DFT results

PBE+D3(BJ) gives Hf2ZrSSe5 (space group P3m1) (-1.6% biaxial strain in the (0001) plane) a lowest optical phonon at the zone centre (negative if imaginary) of 20.66 cm⁻¹. GFN1-xTB (tight binding) predicts that GaAlP2 (space group P3m1) (at 4 GPa) has a lowest optical phonon at the zone centre (negative if imaginary) of 61.43 cm⁻¹. r²SCAN predicts that wurtzite BeO (space group P63mc) has a lowest optical phonon at the zone centre (negative if imaginary) of 339.0 cm⁻¹. Stillinger-Weber (force field) gives HgZnSeTe (space group P3m1) (ε_biax = -1.5% in the (11-20) plane) a lowest optical phonon at the zone centre (negative if imaginary) of 56.10 cm⁻¹. PBE+D4 gives ordered Na0.5Li0.5C (space group Imm2) a lowest optical phonon at the zone centre (negative if imaginary) of 175.3 cm⁻¹. GGA-PBEsol predicts that thortveitite-type Mg2As2O7 (under uniaxial strain of +1.6% in the [100] direction) (remark: doubtful) has a lowest optical phonon at the zone centre (negative if imaginary) of -84.78 cm⁻¹. SevenNet-l3i5 (machine-learned potential) gives Ge2ZrTiO6 (space group P4/mmm) a lowest optical phonon at the zone centre (negative if imaginary) of -278.2 cm⁻¹. GGA-PBEsol gives an ultrathin sheet of ZrNCl a lowest optical phonon at the zone centre (negative if imaginary) of 122.0 cm⁻¹. DFT-LDA predicts that alpha-SnO has a lowest optical phonon at the zone centre (negative if imaginary) of 115.7 cm⁻¹. MACE-MPA-0 (machine-learned potential) gives NaTi2CAs (space group P4mm) a lowest optical phonon at the zone centre (negative if imaginary) of 112.8 cm⁻¹. r²SCAN+rVV10 gives B1 NaBr (ε_biax = +1.2% in the (001) plane) (remark: doubtful) a lowest optical phonon at the zone centre (negative if imaginary) of 135.8 cm⁻¹. MACE-MPA-0 (machine-learned potential) gives Ba8Sb2AsP (space group Amm2) a lowest optical phonon at the zone centre (negative if imaginary) of -27.67 cm⁻¹. DFT-LDA predicts that ordered GeSe0.5Te0.5 (space group P4/mmm) (P = 1.5 GPa) has a lowest optical phonon at the zone centre (negative if imaginary) of -104.4 cm⁻¹. GGA-PBEsol predicts that ordered Al0.75Ga0.25P (space group P-43m) has a lowest optical phonon at the zone centre (negative if imaginary) of 112.8 cm⁻¹, a mean electronic relative permittivity of 8.888, a long-wavelength refractive index (mean over directions) of 2.981 and a birefringence (extraordinary less ordinary index) of 0.000. PET-MAD-S 1.6+D3(BJ) (machine-learned potential) gives γ-InSe (+1% equibiaxial strain in (0001), other strain components zero) a lowest optical phonon at the zone centre (negative if imaginary) of 36.36 cm⁻¹. DFT-LDA predicts that Zn2SeTe (space group P3m1) (+3% uniaxial strain along [0001], other dimensions held) has a lowest optical phonon at the zone centre (negative if imaginary) of 47.32 cm⁻¹. GGA-PBE predicts that elpasolite Cs2LiLuCl6 has a lowest optical phonon at the zone centre (negative if imaginary) of 46.43 cm⁻¹. GGA-PBE gives Ni4InGaAl2 (space group Pmmm) a lowest optical phonon at the zone centre (negative if imaginary) of 86.54 cm⁻¹. EAM (force field) gives CoPt2Al (space group R3m) a lowest optical phonon at the zone centre (negative if imaginary) of 60.05 cm⁻¹. Experiment gives unstrained CaSO4 (Cmcm) a refractive index of 1.57 (anhydrous). Experiment gives unstrained CaSO4 (anhydrite, Cmcm) an electronic permittivity of 2.5 (polycrystal, optical frequencies). GGA-PBEsol predicts that insoluble anhydrite (CaSO4) (ε_biax = -2.4% in the (001) plane) has a lowest optical phonon at the zone centre (negative if imaginary) of 64.03 cm⁻¹, a mean electronic relative permittivity of 2.790 and a long-wavelength refractive index (mean over directions) of 1.670. MACE-MPA-0 (machine-learned potential) gives TiIr4Al (space group F-43m) a lowest optical phonon at the zone centre (negative if imaginary) of -97.80 cm⁻¹. GGA-PBE gives a sheet of HfTaSe4 a lowest optical phonon at the zone centre (negative if imaginary) of 63.11 cm⁻¹. Tersoff (force field) gives ordered Si0.5Ge0.5 (space group P3m1) (P = 2 GPa) a lowest optical phonon at the zone centre (negative if imaginary) of 86.15 cm⁻¹. SevenNet-l3i5+D3(BJ) (machine-learned potential) predicts that an ultrathin sheet of ordered GaSe0.5S0.5 has a lowest optical phonon at the zone centre (negative if imaginary) of 49.27 cm⁻¹. SevenNet-0 (machine-learned potential) predicts that WC-type TaN (ε_biax = +1.5% in the (0001) plane) has a lowest optical phonon at the zone centre (negative if imaginary) of 418.0 cm⁻¹. GGA-PBEsol predicts that tetragonal SrHfO3 (space group I4/mcm) (remark: doubtful) has a lowest optical phonon at the zone centre (negative if imaginary) of -72.61 cm⁻¹. GGA-PBEsol gives CsLiTa2O6 (space group P4/mmm) (cell parameters taken from RbLiTa2O6) a lowest optical phonon at the zone centre (negative if imaginary) of -211.3 cm⁻¹ and a mean electronic relative permittivity of 5.865. r²SCAN predicts that FePt2Ni (space group P4/mmm) has a lowest optical phonon at the zone centre (negative if imaginary) of 101.9 cm⁻¹. r²SCAN+D3(BJ) predicts that 2H-WSSe (ε_biax = +2% in the (0001) plane) has a lowest optical phonon at the zone centre (negative if imaginary) of 23.63 cm⁻¹. vdW-DF2 predicts that fluorite-type CoSi2 has a lowest optical phonon at the zone centre (negative if imaginary) of 279.4 cm⁻¹. In experiments on unstrained LiBr (Fm-3m), the electronic permittivity is 3.161. In experiments on unstrained LiBr (cubic, Fm-3m), the refractive index is 1.784 (at 589 nm). r²SCAN gives rock salt LiBr (space group Fm-3m) (+3.6% shear deformation between [001] and [110]) a lowest optical phonon at the zone centre (negative if imaginary) of 156.9 cm⁻¹, a mean electronic relative permittivity of 3.217 and a long-wavelength refractive index (mean over directions) of 1.794. revPBE predicts that galena (PbS) (space group Fm-3m) (under uniaxial strain of +1.2% in the [001] direction) (remark: doubtful: the differences between the cells may be largely numerical noise or rounding) has a lowest optical phonon at the zone centre (negative if imaginary) of -35.47 cm⁻¹.